## In5NP4 (Cm), neutral V(P) center (site 3 of 4), 30-atom cell
r²SCAN results
remark: doubtful: the moment doesn't fit the electron count, so bands are partly filled on this k-mesh
total magnetization of the cell: 0.556 μ_B
maximum atom-resolved spin moment: 0.035 μ_B